Simulation summary

| Formula | Symmetry | System | Theory | Workfunction [eV] |
|---|---|---|---|---|
| Co₂Ga₄IrNi | No. 166 | (112̄0) facet, film thickness 4.1 Å | DFT-PBEsol | 4.86 |
| AuSnU | No. 194 | (112̄0) facet, film thickness 7.5 Å | DFT (LDA) | 4.15 |
| CrS₆Ta₂ | No. 12 | isolated sheet, 1L nanosheet | r²SCAN+D3(BJ) | 5.33 |
| Y3GeTe2 | C2/m | (010) surface, 6.3 Å film | DFT-PBEsol | 3.47 |
| HfNb2Ge | - | (001) film, about 8 Å thick (on the ordered crystal's own axes), with V for the outermost Nb | DFT (r2SCAN) | 4.16 |
| Ca2HfIr3 | P63/mmc | (10-10) surface, 9.8 Å film | DFT (r2SCAN) | 3.17 |
| Mg6Pt5Ag | - | (001) film, about 14 Å thick ({101} on the underlying tetragonal axes) | DFT (r2SCAN) | 4.23 |
| Al5Si | P-62m | (10-10) surface, 16.9 Å film | DFT (LDA) | 4.23 |